Calculated properties

formula & space group & system & functional & result \\
\hline
molybdenum(III) bromide & Pmmn & - & rVV10 & calculated maximum gap around the Fermi energy 1.292 eV; calculated ε(lowest unoccupied) − ε(highest occupied) 1.292 eV \\
BaPdAg2In4 & R-3m & (10-10) surface, 6.7 Å film & HSEsol & calculated VBM–CBM gap 0.00 eV \\
MnAl₂ & Fddd & Al-site Si, with 6.25% silicon & DFT-PBEsol & density of electronic states g(E) within roughly 0.4 eV on either side of the Fermi level 0.545 states/eV per atom; spin polarization near the Fermi level -62.81 %; total spin moment per cell 6.995 μB; max. atomic spin moment ms 1.205 μB \\
defect chalcopyrite cadmium aluminum sulfide & - & neutral Cd vacancy defect, simulation box of 35 atoms & DFT-PBEsol & total spin moment per cell 2 μB; max. atomic spin moment ms 0.229 μB \\
Zr2WSi2 & P4/mbm & (100) surface, 13.3 Å film & MS-PBEl & electron work function 3.77 eV \\
copper(I) chromite & Cmcm & Cu-site Pb, 1 out of 8 & PBEsol+DMFT & largest screened d-shell local moment in the paramagnetic phase 2.863 μB; max. d-shell μ_inst 3.019 μB \\
ZnAlPS & - & (112̄0)-oriented film, ~13 Å thick, indexed on the ordered crystal's axes, outermost P replaced by Sb & sX-LDA & calculated VBM–CBM gap 1.88 eV \\
LaY₂Cu & P4/mmm & - & DFT-PBEsol & B0 46 GPa \\
Cs₂CrF₆ & - & (110)-oriented film, thickness: approx. 13 Å & DFT (r2SCAN) & electron affinity (EA) 6.08 eV \\
ZrSn₂S₆ & P3̄1m & - & evGW0@PBEsol & calculated VBM–CBM gap 1.81 eV \\
Ca₂LaYAg₂Te₆ & C2/m & - & MACE-MPA-0 (machine-learned potential) & polycrystalline transverse sound velocity 1.621 km/s; Debye temperature (elastic) 171.9 K \\
TiGe₃O₈ & Pmmm & Ge-site Ga (site 2 of 3), 1 out of 9 & r²SCAN+rVV10 & calculated maximum gap around the Fermi energy 1.807 eV; calculated ε(lowest unoccupied) − ε(highest occupied) 0.000 eV \\